Computed values

Compound	Space group	Theory	Cell volume per atom [Å³/atom]
MnCoPtNi	Pmmm	MACE-MPA-0 (machine-learned potential)	12.9